{"compound": "GaAl2Sb3", "space_group": "Cm", "system": "neutral Al vacancy (site 1 of 3), 36-atom cell, from the pure elements", "method": "PBEsol", "remark": "doubtful", "formation enthalpy [eV]": 2.22}
{"compound": "LaRh3B2", "space_group": "P6/mmm, no. 191", "system": "V_La^0, 36-atom supercell, referenced to the pure elements", "method": "PBE", "formation enthalpy [eV]": 2.57}
{"compound": "ZrAgCu4", "space_group": "F-43m, no. 216", "system": "Zr_Cu^0, 24-atom supercell, referenced to the pure elements", "method": "PBEsol", "formation enthalpy [eV]": 1.67}
{"compound": "Hf3ZrO8", "space_group": "P1", "system": "neutral Hf vacancy (site 1 of 3), 24-atom cell, from the pure elements", "method": "PBE", "remark": "doubtful", "formation enthalpy [eV]": 15.63}
{"compound": "GaAl4As5", "space_group": "Cm, no. 8", "system": "Al_i^0, 30-atom supercell, referenced to the pure elements", "method": "PBE", "formation enthalpy [eV]": 3.32}
{"compound": "PdNiSi2", "space_group": "Pmn21, no. 31", "system": "V_Ni^0, 32-atom supercell, referenced to the pure elements", "method": "PBEsol", "formation enthalpy [eV]": 2.04}
{"compound": "CdZn2S3", "space_group": "I-4m2, no. 119", "system": "O_i^0, 30-atom supercell, referenced to the pure elements", "method": "MACE-MPA-0 (machine-learned potential)", "formation enthalpy [eV]": -0.25}
{"compound": "InGa3SeS3", "space_group": "P3m1", "system": "neutral In-on-Ga antisite (site 1 of 3), 32-atom cell, from the pure elements", "method": "PBE+D3(BJ)-ATM+SOC", "formation enthalpy [eV]": 0.31}